Relaxed structures from a DFT study of an O dangling bond (backed by one Al) near the interface of amorphous Al2O3 on monolayer MoS2

They can include metastable forms and reference structures, such as a clean host or a free molecule. Learned potentials proposed many of the starting structures, and made any amorphous part.

A reaction's end (Al60H8Mo16O94S32), relaxed in r2SCAN+rVV10:
210
Lattice="12.6898 0 0 0 10.9897 0 0 0 19.6064" pbc="T T T"
S 3.633 1.769 1.533
S 6.803 1.77 1.53
S 9.974 1.771 1.538
S 5.213 4.51 1.531
S 8.389 4.513 1.53
S 11.57 4.511 1.534
S 0.46 7.257 1.512
S 3.637 7.252 1.521
S 6.8 7.259 1.533
S 9.968 7.268 1.525
S 2.06 10.01 1.539
S 5.222 10.008 1.526
S 8.388 10.009 1.529
S 11.538 10.005 1.54
S 0.432 1.784 1.613
S 2.032 4.508 1.562
Mo 8.385 0.85 3.087
Mo 11.547 0.839 3.106
Mo 2.051 0.854 3.095
Mo 5.218 0.85 3.087
Mo 0.451 3.618 3.136
Mo 3.632 3.596 3.099
Mo 6.802 3.6 3.092
Mo 9.978 3.609 3.094
Mo 2.047 6.35 3.085
Mo 5.216 6.338 3.09
Mo 8.389 6.343 3.084
Mo 11.563 6.352 3.074
Mo 0.447 9.087 3.069
Mo 3.645 9.08 3.083
Mo 6.807 9.095 3.089
Mo 9.969 9.095 3.097
S 3.637 1.758 4.645
S 6.801 1.767 4.65
S 9.97 1.774 4.643
S 11.548 4.553 4.646
S 0.457 7.264 4.636
S 3.633 7.256 4.648
S 6.803 7.26 4.644
S 9.978 7.26 4.64
S 2.039 9.983 4.6
S 5.219 10.008 4.645
S 0.452 1.76 4.669
S 2.055 4.534 4.667
S 5.218 4.51 4.655
S 8.388 4.516 4.653
S 8.386 10.011 4.655
S 11.563 9.994 4.653
H 1.862 10.691 6.589
H 8.253 7.045 6.759
H 8.739 1.605 6.971
H 3.143 2.29 7.322
O 11.333 3.476 7.27
O 2.187 2.635 7.356
O 2.148 10.936 7.482
O 11.618 6.5 7.683
O 8.472 6.881 7.688
O 10.504 9.097 7.666
O 12.222 0.643 7.809
O 9.261 1.544 7.774
O 4.672 2.038 7.81
O 0.682 8.872 7.832
Al 11.025 1.977 8.015
O 6.637 4.527 7.99
O 1.049 5.32 8.026
O 3.877 4.816 8.061
Al 11.989 4.796 8.148
Al 1.205 1.354 8.245
Al 10.202 7.483 8.155
Al 11.937 9.861 8.216
Al 0.709 7.113 8.26
O 2.682 7.57 8.323
Al 5.246 3.594 8.416
Al 2.243 4.101 8.39
Al 2.436 9.382 8.44
O 4.477 9.931 8.353
O 5.581 7.13 8.536
Al 7.081 6.06 8.572
Al 5.132 0.613 8.714
Al 3.933 6.428 8.778
O 6.795 1.125 9.198
O 0.431 2.776 9.23
Al 5.432 8.74 9.278
Al 8.573 1.451 9.455
O 2.244 1.153 9.676
O 10.606 1.948 9.767
O 11.542 4.725 9.876
O 10.079 7.124 9.856
O 0.185 7.282 9.97
O 11.961 9.928 10.017
O 2.67 3.847 10.09
O 6.802 9.352 10.088
O 9.271 -0.001 10.218
O 5.271 3.39 10.223
O 2.023 9.7 10.18
O 7.561 6.108 10.282
O 4.758 0.507 10.522
Al 1.653 2.543 10.606
O 3.768 6.169 10.551
Al 11.757 3.072 10.666
Al 11.517 6.309 10.716
Al 11.029 0.261 10.779
O 8.026 2.522 10.772
O 4.487 8.639 10.756
Al 2.978 0.156 10.934
Al 6.218 1.892 10.898
Al 0.54 8.812 10.866
Al 8.065 10.044 11.029
Al 4.027 4.462 11.126
Al 8.884 7.054 11.231
O 12.414 1.225 11.365
Al 3.44 7.57 11.67
O 9.046 8.763 11.71
Al 5.385 10.02 11.682
O 0.534 3.334 11.806
Al 6.847 5.518 11.778
O 6.981 0.165 11.95
O 2.488 1.693 12.093
O 10.561 3.489 12.062
O 10.218 6.237 12.096
O 1.75 7.922 12.099
Al 8.874 3.03 12.203
O 12.559 5.733 12.245
O 5.335 4.922 12.347
O 12.051 8.44 12.287
O 3.631 10.336 12.403
O 10.627 10.728 12.542
O 2.902 4.369 12.638
O 5.852 2.209 12.654
O 7.73 4.26 12.733
O 7.706 6.761 12.691
Al 0.648 1.641 12.839
Al 10.44 8.985 12.769
O 5.908 9.097 13.031
Al 1.024 4.481 13.066
Al 10.957 4.938 13.075
Al 0.452 7.21 13.139
O 8.889 1.673 13.368
O 4.012 7.129 13.352
Al 7.101 1.075 13.621
Al 3.185 2.641 13.606
O 1.172 0.075 13.716
Al 6.113 3.742 13.692
Al 10.366 0.874 13.824
Al 2.907 10.699 13.915
Al 3.42 5.578 14.004
O 11.954 1.653 14.071
O 1.465 2.886 14.123
Al 8.147 5.783 14.096
O 1.58 5.892 14.125
Al 4.902 8.448 14.218
O 12.196 4.384 14.304
O 9.662 4.849 14.338
O 9.77 8.707 14.384
O 4.377 3.766 14.479
O 3.629 1.18 14.634
O 12.088 7.156 14.627
O 6.9 2.511 14.788
O 7.324 10.679 14.79
O 6.645 5.219 14.856
O 3.499 9.429 15.021
Al 0.054 0.134 15.119
Al 7.944 8.777 15.071
Al 12.649 2.919 15.369
O 10.703 0.109 15.474
O 8.584 6.946 15.474
Al 10.452 7.301 15.496
O 6.157 8.276 15.464
Al 0.13 5.691 15.586
O 3.727 5.765 15.792
O 0.847 9.701 15.886
Al 9.993 4.429 16.054
Al 4.443 4.204 16.231
O 0.516 1.403 16.271
O 10.861 2.881 16.266
Al 4.087 1.309 16.366
O 11.064 5.783 16.391
Al 7.108 2.686 16.515
O 0.746 4.173 16.462
Al 7.042 5.402 16.63
O 1.149 6.867 16.585
Al 7.174 10.932 16.589
Al 2.682 9.435 16.68
O 8.466 9.558 16.661
O 5.797 1.198 16.778
O 3.375 2.903 16.806
O 8.395 4.195 16.763
Al 0.233 8.345 16.837
O 11.154 8.451 16.825
Al 10.162 9.89 16.849
O 8.325 1.393 16.919
Al 10.102 1.425 16.878
O 5.946 3.969 17.041
Al 2.838 6.565 17.136
Al 5.646 8.066 17.145
O 2.937 0.168 17.215
O 3.812 8.082 17.242
Al 2.04 3.844 17.593
O 6.411 6.637 17.645
Al 1.372 0.933 17.712
O 6.11 9.743 17.695
O 10.564 0.17 17.984
O 1.477 8.807 18.09
O 2.828 5.227 18.208
H 5.57 10.2 18.35
H 12.111 0.044 18.599
O 1.579 2.47 18.608
H 1.111 9.579 18.608
O 0.4 10.987 18.776
H 1.034 2.481 19.419

A reaction's end (Al60H8Mo16O94S32), relaxed in r2SCAN+rVV10:
210
Lattice="12.6898 0 0 0 10.9897 0 0 0 19.6064" pbc="T T T"
S 3.958 6.85 1.54
S 0.773 6.86 1.536
S 0.768 1.356 1.649
S 3.945 1.355 1.563
S 7.119 1.356 1.575
S 10.283 1.352 1.606
S 2.368 4.099 1.573
S 5.535 4.095 1.561
S 8.707 4.101 1.568
S 11.88 4.108 1.562
S 7.119 6.849 1.559
S 10.282 6.866 1.557
S 2.372 9.598 1.562
S 5.537 9.601 1.559
S 8.704 9.607 1.568
S 11.855 9.604 1.571
Mo 2.374 0.436 3.134
Mo 5.53 0.44 3.125
Mo 8.693 0.436 3.144
Mo 0.778 3.211 3.148
Mo 3.951 3.185 3.127
Mo 7.119 3.188 3.13
Mo 10.298 3.203 3.133
Mo 2.365 5.949 3.097
Mo 5.529 5.928 3.113
Mo 8.706 5.935 3.116
Mo 11.88 5.95 3.102
Mo 0.765 8.684 3.101
Mo 3.96 8.672 3.111
Mo 7.12 8.687 3.116
Mo 10.284 8.69 3.133
Mo 11.871 0.428 3.151
S 0.775 1.362 4.695
S 3.949 1.353 4.685
S 7.107 1.359 4.696
S 10.289 1.365 4.695
S 2.373 4.14 4.673
S 5.53 4.104 4.684
S 8.707 4.109 4.69
S 11.886 4.142 4.664
S 3.946 6.845 4.67
S 0.779 6.859 4.661
S 7.112 6.851 4.663
S 10.289 6.852 4.67
S 2.363 9.566 4.652
S 5.533 9.594 4.679
S 8.696 9.594 4.696
S 11.882 9.585 4.691
H 1.803 10.712 6.564
H 8.197 7.061 6.733
H 8.983 2.398 7.167
H 3.135 2.409 7.293
O 2.161 2.715 7.333
O 11.243 3.636 7.336
O 2.165 0.003 7.413
O 10.449 9.238 7.617
O 11.583 6.686 7.65
O 8.416 6.978 7.676
O 12.236 0.742 7.822
O 4.618 2.127 7.77
O 0.654 9.001 7.84
O 9.34 1.836 7.864
O 6.551 4.633 7.987
O 0.992 5.434 8.04
O 3.756 4.867 8.097
Al 11.923 5.001 8.099
Al 10.138 7.634 8.126
Al 1.246 1.402 8.196
Al 11.166 2.149 8.183
Al 11.889 9.968 8.2
Al 0.69 7.245 8.266
O 2.634 7.669 8.292
Al 5.152 3.691 8.398
Al 2.425 9.478 8.445
O 4.417 9.992 8.419
Al 2.095 4.129 8.464
Al 7.018 6.161 8.57
O 5.506 7.219 8.565
Al 5.049 0.707 8.699
Al 3.846 6.494 8.753
O 6.715 1.206 9.134
O 0.415 2.865 9.156
Al 5.389 8.813 9.35
Al 8.431 1.552 9.382
O 2.272 1.197 9.635
O 11.496 4.952 9.832
O 10.012 7.274 9.823
O 10.812 2.049 9.95
O 0.156 7.422 9.975
O 11.898 9.997 9.99
O 9.263 0.181 10.107
O 5.161 3.484 10.196
O 2.527 3.849 10.156
O 6.744 9.486 10.181
O 2.058 9.749 10.216
O 7.496 6.26 10.274
O 4.754 0.632 10.509
O 3.596 6.25 10.515
Al 1.506 2.467 10.629
O 7.934 2.671 10.676
Al 11.666 3.423 10.684
Al 11.445 6.528 10.716
Al 11.141 0.412 10.795
Al 6.109 2.022 10.872
O 4.537 8.659 10.885
Al 0.486 8.959 10.881
Al 3.009 0.246 10.954
Al 8.1 10.238 10.986
Al 3.893 4.541 11.113
Al 8.824 7.222 11.222
O 0.11 0.982 11.362
Al 3.311 7.641 11.634
O 9.05 8.932 11.636
Al 5.504 10.075 11.72
O 0.388 3.342 11.806
Al 6.752 5.687 11.765
O 6.963 0.297 11.969
O 10.445 3.689 12.014
O 2.518 1.776 12.127
Al 8.76 3.203 12.112
O 10.148 6.389 12.073
O 1.65 8.041 12.136
O 12.473 5.82 12.22
O 5.233 5.055 12.287
O 11.934 8.518 12.285
O 3.793 10.454 12.421
O 10.525 10.952 12.473
O 5.782 2.395 12.637
O 2.775 4.489 12.65
O 7.637 4.424 12.693
O 7.646 6.917 12.681
Al 10.368 9.211 12.815
Al 0.67 1.617 12.899
Al 0.908 4.533 13.062
Al 10.857 5.093 13.064
Al 0.34 7.282 13.126
O 6.086 9.155 13.163
O 8.768 1.885 13.283
O 3.912 7.198 13.306
Al 6.987 1.377 13.622
Al 3.123 2.782 13.634
Al 6.003 3.948 13.707
O 1.337 0.147 13.812
Al 10.26 1.104 13.784
Al 3.076 10.9 13.911
O 11.9 1.702 13.996
Al 3.274 5.686 14.034
O 1.382 2.947 14.116
Al 8.046 5.905 14.079
O 1.433 6.002 14.135
Al 4.808 8.471 14.148
O 9.222 9.001 14.222
O 12.091 4.467 14.258
O 9.576 4.982 14.303
O 4.249 3.973 14.504
O 3.652 1.383 14.692
O 11.91 7.207 14.692
Al 7.345 9.294 14.662
O 6.866 0.058 14.798
O 6.822 2.757 14.821
O 6.507 5.407 14.793
O 3.554 9.527 14.908
O 11.654 9.825 14.91
Al 0.256 10.969 15.165
Al 12.484 2.932 15.289
O 9.921 0.537 15.433
O 5.96 8.324 15.455
Al 0.006 5.712 15.635
O 8.462 6.744 15.683
Al 9.868 9.771 15.732
O 3.51 5.918 15.828
Al 10.158 7.082 15.888
Al 9.81 4.454 15.999
Al 12.463 8.469 15.991
O 10.708 2.967 16.106
O 1.103 9.662 16.151
O 0.258 1.378 16.269
Al 4.283 4.381 16.291
O 0.612 4.178 16.388
O 8.182 9.747 16.387
Al 3.987 1.466 16.487
O 10.98 5.676 16.506
Al 2.829 9.615 16.542
Al 6.995 0.133 16.648
Al 6.931 2.868 16.592
Al 7 5.633 16.575
O 0.855 7.073 16.61
O 10.75 8.494 16.724
Al 9.812 1.627 16.781
O 8.255 4.26 16.774
O 5.699 1.473 16.871
O 3.246 3.059 16.907
O 5.818 4.225 17.029
Al 2.536 6.696 17.132
O 8.12 1.55 17.172
Al 5.507 8.198 17.161
O 3.253 0.114 17.274
O 3.582 8.18 17.31
Al 1.817 3.883 17.606
O 5.87 9.923 17.648
O 6.306 6.798 17.668
H 5.086 10.418 17.948
Al 0.081 1.183 17.981
O 10.944 1.135 18.126
O 2.475 5.35 18.209
O 0.911 2.671 18.593
H 1.599 10.705 18.768
O 0.636 10.772 18.781
H 10.574 0.951 19.009
H 1.131 2.606 19.536

A reaction's end (Al60H8Mo16O94S32), relaxed in r2SCAN+rVV10:
210
Lattice="12.6898 0 0 0 10.9897 0 0 0 19.6064" pbc="T T T"
S 3.589 1.665 1.49
S 6.758 1.669 1.492
S 9.925 1.664 1.5
S 1.983 4.405 1.519
S 5.167 4.412 1.492
S 8.341 4.413 1.491
S 11.521 4.409 1.491
S 0.412 7.159 1.466
S 3.591 7.152 1.482
S 6.756 7.158 1.498
S 9.919 7.169 1.488
S 2.01 9.905 1.484
S 5.178 9.907 1.492
S 8.342 9.908 1.495
S 11.483 9.907 1.498
S 0.382 1.677 1.569
Mo 2.004 0.749 3.05
Mo 5.173 0.752 3.049
Mo 1.998 6.25 3.04
Mo 8.342 6.242 3.049
Mo 11.516 6.251 3.031
Mo 0.397 8.99 3.021
Mo 3.593 8.98 3.042
Mo 8.336 0.749 3.053
Mo 11.498 0.736 3.069
Mo 0.404 3.514 3.092
Mo 3.584 3.496 3.057
Mo 6.755 3.498 3.053
Mo 9.93 3.505 3.053
Mo 5.169 6.238 3.052
Mo 6.762 8.991 3.056
Mo 9.923 8.995 3.062
S 0.409 1.659 4.627
S 3.588 1.658 4.602
S 6.753 1.667 4.614
S 9.919 1.673 4.61
S 2.006 4.434 4.623
S 5.169 4.408 4.615
S 8.342 4.412 4.614
S 11.502 4.449 4.603
S 0.41 7.167 4.59
S 3.582 7.156 4.606
S 6.756 7.157 4.612
S 9.934 7.158 4.604
S 1.986 9.883 4.56
S 5.169 9.908 4.606
S 8.339 9.91 4.621
S 11.519 9.894 4.615
H 1.973 10.636 6.566
H 8.347 6.967 6.769
H 9.054 1.979 7.062
H 3.221 2.338 7.299
O 2.25 2.644 7.343
O 11.376 3.531 7.322
O 2.294 10.909 7.44
O 10.55 9.163 7.646
O 11.651 6.601 7.691
O 8.524 6.899 7.719
O 12.355 0.654 7.815
O 4.724 2.047 7.774
O 0.759 8.909 7.848
O 9.463 1.648 7.868
O 6.65 4.567 8.016
O 1.074 5.354 8.048
O 3.86 4.797 8.106
Al 12.002 4.91 8.111
Al 1.348 1.318 8.208
Al 11.262 2.047 8.17
Al 10.231 7.573 8.191
Al 12.001 9.887 8.207
Al 0.775 7.157 8.29
O 2.737 7.582 8.309
Al 5.255 3.614 8.403
O 4.562 9.899 8.433
Al 2.2 4.067 8.461
Al 2.529 9.384 8.459
Al 7.133 6.083 8.617
O 5.626 7.145 8.587
Al 5.168 0.619 8.689
Al 3.967 6.426 8.764
O 6.836 1.081 9.125
O 0.493 2.771 9.189
Al 8.555 1.412 9.4
Al 5.547 8.738 9.376
O 2.365 1.114 9.652
O 11.572 4.857 9.848
O 10.871 1.946 9.932
O 10.105 7.258 9.902
O 0.251 7.329 9.998
O 12.025 9.919 9.994
O 9.371 0.049 10.174
O 5.26 3.397 10.201
O 2.623 3.769 10.152
O 2.173 9.663 10.228
O 7.607 6.205 10.323
O 6.911 9.352 10.258
O 4.867 0.553 10.504
O 3.713 6.17 10.525
Al 1.605 2.389 10.635
O 8.022 2.582 10.641
Al 11.771 3.303 10.672
Al 11.216 0.296 10.813
Al 11.535 6.434 10.751
Al 3.135 0.152 10.941
Al 6.208 1.928 10.867
O 4.668 8.575 10.896
Al 0.583 8.871 10.898
Al 3.997 4.457 11.105
Al 8.254 10.11 11.111
Al 8.942 7.176 11.335
O 0.161 0.935 11.376
Al 3.44 7.567 11.641
O 0.491 3.26 11.827
Al 6.839 5.621 11.791
Al 5.647 9.953 11.756
O 9.187 8.856 11.888
O 7.066 0.188 12.007
O 10.558 3.554 12.031
O 2.614 1.675 12.137
Al 8.842 3.14 12.067
O 10.245 6.246 12.098
O 1.783 7.957 12.137
O 12.582 5.728 12.244
O 5.316 4.975 12.301
O 12.066 8.444 12.308
O 3.916 10.354 12.425
O 10.649 10.859 12.51
O 5.865 2.28 12.639
O 2.884 4.39 12.635
O 7.7 4.322 12.693
O 7.738 6.806 12.752
Al 0.748 1.559 12.901
Al 1.007 4.456 13.08
Al 10.945 4.965 13.093
Al 0.481 7.199 13.124
Al 10.59 9.146 13.092
O 8.819 1.827 13.21
O 6.224 9.036 13.198
O 4.027 7.148 13.331
Al 7.096 1.244 13.633
Al 3.202 2.721 13.597
Al 10.309 1.067 13.728
Al 6.089 3.817 13.693
O 1.396 0.039 13.775
Al 3.123 10.814 13.86
Al 3.401 5.605 14.015
O 12.006 1.562 14.095
O 1.477 2.877 14.122
Al 8.103 5.744 14.12
O 1.58 5.887 14.141
Al 4.941 8.408 14.179
O 12.188 4.377 14.3
O 9.635 4.822 14.311
O 4.337 3.874 14.498
O 9.469 8.605 14.49
O 3.707 1.282 14.669
O 12.156 7.194 14.658
O 6.862 2.611 14.842
O 6.548 5.252 14.825
Al 7.556 9.142 14.796
O 6.98 10.901 14.829
O 3.653 9.506 14.949
O 11.718 9.758 14.875
Al 0.223 0.011 15.078
O 9.763 0.447 15.222
Al 12.601 2.873 15.376
O 6.041 8.283 15.531
Al 0.074 5.69 15.648
O 8.439 6.584 15.744
O 3.667 5.886 15.819
Al 10.088 7.196 15.771
Al 9.943 4.368 16.032
Al 12.544 8.416 15.994
O 0.599 1.344 16.218
O 10.839 2.844 16.226
O 1.144 9.711 16.218
Al 10.099 9.893 16.193
Al 4.16 1.522 16.344
Al 4.462 4.365 16.258
O 11.015 5.725 16.367
O 0.699 4.157 16.469
Al 2.838 9.434 16.489
O 8.287 9.625 16.479
Al 7.083 2.767 16.6
Al 7.116 5.513 16.611
O 1.014 7.054 16.614
Al 7.124 0.029 16.667
Al 9.93 1.38 16.736
O 3.39 3.027 16.825
O 8.369 4.148 16.784
O 10.925 8.364 16.786
O 5.755 1.294 16.91
O 5.937 4.075 17.07
Al 2.657 6.607 17.131
O 8.198 1.454 17.162
Al 5.597 8.078 17.215
O 3.651 8.138 17.348
O 3.061 0.182 17.356
O 10.733 0.04 17.471
Al 1.984 3.823 17.606
Al 1.15 0.799 17.749
O 6.313 6.633 17.695
O 5.955 9.773 17.757
H 3.575 0.082 18.182
O 2.653 5.276 18.212
H 12.062 10.718 18.441
O 1.526 2.366 18.556
H 5.895 9.999 18.695
O 0.316 10.757 18.788
H 1.081 2.404 19.427

A reaction's end (Al60H8Mo16O94S32), relaxed in r2SCAN+rVV10:
210
Lattice="12.6898 0 0 0 10.9897 0 0 0 19.6064" pbc="T T T"
S 3.588 1.653 1.516
S 6.754 1.652 1.515
S 9.924 1.651 1.52
S 1.988 4.393 1.54
S 5.165 4.395 1.515
S 8.337 4.398 1.511
S 11.52 4.397 1.509
S 0.414 7.145 1.492
S 3.593 7.136 1.507
S 6.753 7.144 1.519
S 9.916 7.154 1.508
S 2.016 9.886 1.522
S 5.175 9.89 1.516
S 8.337 9.893 1.516
S 11.484 9.894 1.525
S 0.385 1.665 1.587
Mo 2.003 0.738 3.074
Mo 5.17 0.734 3.074
Mo 8.335 0.734 3.074
Mo 11.5 0.727 3.091
Mo 0.404 3.502 3.109
Mo 3.583 3.48 3.082
Mo 6.754 3.482 3.076
Mo 9.928 3.493 3.07
Mo 2 6.235 3.065
Mo 5.169 6.221 3.077
Mo 8.34 6.227 3.069
Mo 11.514 6.237 3.051
Mo 0.397 8.972 3.054
Mo 3.598 8.962 3.071
Mo 6.759 8.977 3.078
Mo 9.919 8.98 3.082
S 0.408 1.65 4.648
S 3.587 1.643 4.628
S 6.752 1.651 4.636
S 9.919 1.662 4.628
S 2.003 4.419 4.645
S 5.17 4.392 4.64
S 8.342 4.398 4.634
S 11.501 4.435 4.619
S 0.408 7.148 4.616
S 3.584 7.137 4.634
S 6.756 7.142 4.634
S 9.932 7.144 4.622
S 1.988 9.869 4.586
S 5.171 9.892 4.634
S 8.338 9.896 4.643
S 11.515 9.883 4.637
H 1.963 10.635 6.576
H 8.344 6.975 6.763
H 9.065 2.031 7.076
H 3.221 2.336 7.301
O 2.249 2.643 7.346
O 11.384 3.527 7.325
O 2.292 10.912 7.445
O 10.553 9.161 7.646
O 11.656 6.598 7.683
O 8.524 6.9 7.712
O 12.356 0.652 7.823
O 4.722 2.047 7.769
O 0.761 8.909 7.848
O 9.466 1.663 7.869
O 6.649 4.566 8.004
O 1.079 5.354 8.048
O 3.859 4.796 8.1
Al 12.009 4.91 8.109
Al 1.351 1.319 8.216
Al 11.267 2.046 8.175
Al 10.235 7.567 8.181
Al 12.004 9.884 8.209
Al 0.782 7.157 8.289
O 2.738 7.583 8.307
Al 5.254 3.614 8.396
O 4.555 9.898 8.432
Al 2.201 4.065 8.465
Al 2.534 9.386 8.461
Al 7.13 6.082 8.605
O 5.624 7.144 8.582
Al 5.163 0.62 8.688
Al 3.965 6.423 8.761
O 6.834 1.085 9.118
O 0.502 2.773 9.197
Al 8.549 1.415 9.393
Al 5.539 8.736 9.372
O 2.371 1.115 9.657
O 11.58 4.855 9.846
O 10.889 1.945 9.939
O 10.113 7.245 9.891
O 0.255 7.328 9.997
O 12.027 9.913 9.996
O 9.374 0.055 10.161
O 5.261 3.399 10.193
O 2.629 3.772 10.154
O 6.906 9.357 10.241
O 2.177 9.662 10.23
O 7.611 6.202 10.309
O 4.868 0.555 10.502
O 3.711 6.172 10.521
Al 1.618 2.391 10.645
O 8.027 2.586 10.634
Al 11.785 3.304 10.674
Al 11.542 6.429 10.747
Al 11.232 0.3 10.809
Al 6.209 1.935 10.86
O 4.668 8.576 10.896
Al 0.592 8.868 10.899
Al 3.136 0.155 10.95
Al 4 4.461 11.107
Al 8.246 10.117 11.086
Al 8.944 7.164 11.311
O 0.178 0.92 11.388
Al 3.437 7.566 11.638
O 0.498 3.255 11.833
Al 6.847 5.625 11.783
O 9.18 8.851 11.847
Al 5.643 9.96 11.752
O 7.069 0.192 11.996
O 10.565 3.558 12.026
O 2.623 1.683 12.14
Al 8.85 3.141 12.06
O 10.251 6.253 12.098
O 1.777 7.95 12.137
O 12.583 5.721 12.246
O 5.327 4.979 12.288
O 12.067 8.439 12.311
O 3.922 10.36 12.426
O 10.653 10.852 12.499
O 5.88 2.296 12.628
O 2.883 4.399 12.639
O 7.719 4.333 12.683
O 7.75 6.815 12.736
Al 0.767 1.552 12.912
Al 10.565 9.134 13.023
Al 1.014 4.449 13.09
Al 10.958 4.964 13.091
Al 0.476 7.19 13.131
O 8.835 1.823 13.203
O 6.223 9.038 13.194
O 4.026 7.144 13.322
Al 7.097 1.264 13.622
Al 3.221 2.722 13.617
Al 10.334 1.072 13.71
Al 6.099 3.835 13.691
O 1.43 0.048 13.8
Al 3.167 10.838 13.881
Al 3.398 5.61 14.021
O 12.017 1.569 14.085
O 1.491 2.874 14.135
Al 8.123 5.753 14.104
O 1.569 5.897 14.146
Al 4.93 8.406 14.175
O 12.195 4.368 14.305
O 9.653 4.828 14.312
O 4.349 3.903 14.487
O 9.485 8.671 14.47
O 3.759 1.311 14.664
O 12.111 7.175 14.665
O 6.893 2.637 14.825
O 6.571 5.274 14.808
Al 7.51 9.158 14.763
O 6.968 10.922 14.808
O 3.675 9.506 14.941
O 11.732 9.774 14.919
Al 0.275 10.975 15.109
O 9.794 0.455 15.22
Al 12.611 2.855 15.385
O 6.048 8.258 15.509
Al 0.079 5.666 15.662
O 8.481 6.597 15.718
O 3.661 5.889 15.819
Al 10.148 7.152 15.762
Al 9.933 4.37 16.036
Al 12.559 8.4 15.993
Al 10.056 9.822 16.029
O 10.825 2.842 16.229
O 1.164 9.657 16.229
O 0.526 1.32 16.263
Al 4.443 4.354 16.255
Al 4.106 1.457 16.416
O 11.031 5.696 16.4
O 8.271 9.642 16.435
O 0.699 4.14 16.478
Al 2.903 9.546 16.523
Al 7.047 2.775 16.592
Al 7.118 5.534 16.596
O 0.989 7.028 16.62
Al 7.093 0.041 16.651
Al 9.874 1.421 16.686
O 3.377 3.032 16.824
O 8.361 4.155 16.782
O 10.918 8.37 16.776
O 5.761 1.337 16.889
O 8.185 1.462 17.149
O 5.932 4.111 17.055
Al 2.66 6.638 17.121
O 3.037 0.22 17.213
Al 5.597 8.098 17.201
O 3.663 8.161 17.336
O 10.6 0.023 17.484
Al 1.989 3.841 17.622
Al 1.382 0.799 17.686
O 6.35 6.67 17.687
O 5.974 9.81 17.698
H 11.368 10.89 18.072
O 2.643 5.308 18.213
H 5.456 10.252 18.381
O 1.542 2.377 18.56
O 0.371 10.852 18.723
H 0.54 9.941 18.961
H 1.026 2.381 19.389
